Calculated properties

formula & space group & functional & remark & maximum zone-center phonon frequency (no LO-TO splitting) [cm⁻¹] \\
\hline
W$_2$OF$_8$ & P1 & r²SCAN+U+rVV10 & without LO-TO splitting & 900 \\